Simulation summary

compound; space group; theory; result
BaPdAuZn; R3m, No. 160; r²SCAN; "mean net atomic charge of Ba from Bader analysis 1.29 e; mean net atomic charge of Pd from Bader analysis -0.70 e; mean net atomic charge of Au from Bader analysis -0.88 e; mean net atomic charge of Zn from Bader analysis 0.29 e"
YMg4Pd2; P42/mnm; r²SCAN; "mean net atomic charge of Y from Bader analysis 1.68 e; mean net atomic charge of Mg from Bader analysis 1.27 e; mean net atomic charge of Pd from Bader analysis -3.37 e"
YPt2Zn3; P6/mmm, No. 191; r²SCAN; "mean net atomic charge of Y from Bader analysis 1.75 e; mean net atomic charge of Pt from Bader analysis -1.17 e; mean net atomic charge of Zn from Bader analysis 0.20 e"
TbGa3; P6_3/mmc, No. 194; r²SCAN; "mean net atomic charge of Tb from Bader analysis 1.45 e; mean net atomic charge of Ga from Bader analysis -0.48 e"
SrSb2F12; P-1, No. 2; r2SCAN+rVV10; "mean net atomic charge of Sr from Bader analysis 1.79 e; mean net atomic charge of Sb from Bader analysis 3.40 e; mean net atomic charge of F from Bader analysis -0.71 e"
NbW4Mo5; P4/mmm, No. 123; r²SCAN; "mean net atomic charge of Nb from Bader analysis 0.64 e; mean net atomic charge of W from Bader analysis -0.08 e; mean net atomic charge of Mo from Bader analysis -0.07 e"
alpha-quartz-type boron arsenate; -; r²SCAN; "mean net atomic charge of B from Bader analysis 2.46 e; mean net atomic charge of As from Bader analysis 2.96 e; mean net atomic charge of O from Bader analysis -1.35 e"
SrFe4O8; P-1; r2SCAN+U; "mean net atomic charge of Sr from Bader analysis 1.70 e; mean net atomic charge of Fe from Bader analysis 1.92 e; mean net atomic charge of O from Bader analysis -1.17 e"
V6AuSb; Pm-3, No. 200; r²SCAN; "mean net atomic charge of V from Bader analysis 0.57 e; mean net atomic charge of Au from Bader analysis -1.97 e; mean net atomic charge of Sb from Bader analysis -1.43 e"
Cs3RhH6; Fm-3m; r²SCAN; "mean net atomic charge of Cs from Bader analysis 0.79 e; mean net atomic charge of Rh from Bader analysis 0.19 e; mean net atomic charge of H from Bader analysis -0.43 e"
Ba3Ag2Al7; R-3m, No. 166; r²SCAN; "mean net atomic charge of Ba from Bader analysis 1.06 e; mean net atomic charge of Ag from Bader analysis -1.16 e; mean net atomic charge of Al from Bader analysis -0.12 e"
Y2PtCu3Al4; P-4m2; r²SCAN; "mean net atomic charge of Y from Bader analysis 1.72 e; mean net atomic charge of Pt from Bader analysis -2.70 e; mean net atomic charge of Cu from Bader analysis -1.95 e; mean net atomic charge of Al from Bader analysis 1.28 e"
Co5Pt; Amm2; r²SCAN; "mean net atomic charge of Co from Bader analysis 0.15 e; mean net atomic charge of Pt from Bader analysis -0.74 e"
Bi6MgO8(SO4)2; C2, No. 5; r²SCAN; "mean net atomic charge of Bi from Bader analysis 1.97 e; mean net atomic charge of Mg from Bader analysis 1.78 e; mean net atomic charge of S from Bader analysis 4.06 e; mean net atomic charge of O from Bader analysis -1.36 e"
CaFe6Ga6; Immm, No. 71; r²SCAN; "mean net atomic charge of Ca from Bader analysis 1.30 e; mean net atomic charge of Fe from Bader analysis -0.07 e; mean net atomic charge of Ga from Bader analysis -0.15 e"
C2H12Br4HgN6; C2/c, No. 15; r2SCAN+rVV10; "mean net atomic charge of Hg from Bader analysis 0.68 e; mean net atomic charge of C from Bader analysis 1.86 e; mean net atomic charge of N from Bader analysis -1.31 e; mean net atomic charge of H from Bader analysis 0.47 e; mean net atomic charge of Br from Bader analysis -0.56 e"
Hf2MnCu; P4/mmm, No. 123; r²SCAN; "mean net atomic charge of Hf from Bader analysis 1.07 e; mean net atomic charge of Mn from Bader analysis -0.89 e; mean net atomic charge of Cu from Bader analysis -1.26 e"
Y4CAsS2; I4/mmm, No. 139; r²SCAN; "mean net atomic charge of Y from Bader analysis 1.82 e; mean net atomic charge of C from Bader analysis -2.24 e; mean net atomic charge of As from Bader analysis -1.86 e; mean net atomic charge of S from Bader analysis -1.59 e"
Dy2RuB6; Pbam; r²SCAN; "mean net atomic charge of Dy from Bader analysis 1.64 e; mean net atomic charge of Ru from Bader analysis -0.01 e; mean net atomic charge of B from Bader analysis -0.55 e"
AlTaO4 (aluminum tantalate); Pnc2, No. 30; r²SCAN; "mean net atomic charge of Al from Bader analysis 2.60 e; mean net atomic charge of Ta from Bader analysis 3.04 e; mean net atomic charge of O from Bader analysis -1.41 e"
Li4RhPdTl2; P-4m2, No. 115; r²SCAN; "mean net atomic charge of Li from Bader analysis 0.86 e; mean net atomic charge of Rh from Bader analysis -1.15 e; mean net atomic charge of Pd from Bader analysis -1.06 e; mean net atomic charge of Tl from Bader analysis -0.61 e"
Hf6RhZn5; Immm, No. 71; r²SCAN; "mean net atomic charge of Hf from Bader analysis 1.20 e; mean net atomic charge of Rh from Bader analysis -2.03 e; mean net atomic charge of Zn from Bader analysis -1.04 e"
Ba2PuO2(PO4)2; C2/m, No. 12; r2SCAN+U; "mean net atomic charge of Ba from Bader analysis 1.71 e; mean net atomic charge of Pu from Bader analysis 2.78 e; mean net atomic charge of P from Bader analysis 3.86 e; mean net atomic charge of O from Bader analysis -1.39 e"
MgRh4Zn2In; P4/mmm, No. 123; r²SCAN; "mean net atomic charge of Mg from Bader analysis 1.60 e; mean net atomic charge of Rh from Bader analysis -0.77 e; mean net atomic charge of Zn from Bader analysis 0.39 e; mean net atomic charge of In from Bader analysis 0.71 e"